Computed values

When a threefold-coordinated Si atom bonded to two O and one Si near the interface of SiO<sub>2</sub> on Si<sub>0.75</sub>Ge<sub>0.25</sub>(110) strained to the in-plane lattice constant of Si (1.4 Å into the amorphous SiO2 from interface 1) is calculated with hybrid DFT (HSE06) (remark: one site in one model; this method missed its lab check), the transition level above valence band of Si0.75Ge0.25 (+1/0) is 0.35 eV.
When interstitially incorporated H close to where the HfO<sub>2</sub>/SiO<sub>2</sub> stack meets a strained Si<sub>0.75</sub>Ge<sub>0.25</sub>(001) layer pseudomorphic to Si (0.5 Å into the Si0.75Ge0.25 from interface 4, the lower (001) face of Si0.75Ge0.25 against SiO2, bonded to 1 Si at charge +1, bonded to 1 Si at charge -1) is calculated with hybrid DFT (HSE06) (remark: one site in one model; a metastable level; this method missed its lab check), the transition level above valence band of Si0.75Ge0.25 (+1/0) is 0.65 eV, the transition level below conduction band of Si0.75Ge0.25 (+1/0) is 0.26 eV, the transition level above valence band of amorphous HfO2 (+1/0) is 4.16 eV, the transition level below conduction band of amorphous HfO2 (+1/0) is 1.40 eV, the transition level above valence band of amorphous SiO2 (+1/0) is 4.73 eV and the transition level below conduction band of amorphous SiO2 (+1/0) is 2.75 eV.